Ag4Te (I4/m); r²SCAN; states at Fermi level with spin-orbit coupling 0.14 per eV per atom
Y3ScGa2 (Ibam); r²SCAN; volume 25.4 Å³/atom
ordered Rb0.5K1.5Te (P-4m2); r²SCAN+rVV10; energy above hull 19 meV/atom; cohesive energy 2.63 eV/atom; density 2.74 g/cm³; formation energy with spin-orbit coupling -1.191 eV/atom
CrF3·2H2O (P21/c); r²SCAN+U+rVV10; mean electron mass 2.20 m_e
ZrSn2 (P6222); r²SCAN; states at the Fermi level per eV per atom of its element (Zr 4d) 0.83; states at the Fermi level per eV per atom of its element (Sn 5s) 0.027; states at the Fermi level per eV per atom of its element (Sn 5p) 0.18
Ti6Co3Ni (P21/m); r²SCAN; net moment 0.00 μB/atom
La2Ni2Ru (C2/c); r²SCAN; interband ε2 (0.5 eV) 56; interband ε2 (0.75 eV) 34; interband ε2 (1 eV) 35; interband ε2 (1.25 eV) 34; interband ε2 (1.5 eV) 32; interband ε2 (2 eV) 29
Hf(H2PO4)(PO4)·2H2O (P21); r²SCAN+rVV10; mean Bader charge (Hf) 2.86 e; mean Bader charge (H) 0.64 e; mean Bader charge (P) 3.91 e; mean Bader charge (O) -1.45 e
Sr3Zn2O4Cl2 (I4/mmm); r²SCAN shifted to the HSE06 gap; refractive index at 589 nm (across c) 1.95; refractive index at 589 nm (along c) 1.92
B11 ZrAg; r²SCAN; bulk modulus 115 GPa
NbPd2Pt4 (C2/m); r²SCAN; absorption of a small sphere in water (400 to 700 nm) 9.2 μm²/μm³; absorption of a small sphere in water (700 to 1350 nm) 3.0 μm²/μm³
Ti5VZn2 (I4/mmm); r²SCAN; interband ε2 (0.5 eV) 60; interband ε2 (0.75 eV) 42; interband ε2 (1 eV) 33; interband ε2 (1.25 eV) 26; interband ε2 (1.5 eV) 21; interband ε2 (2 eV) 20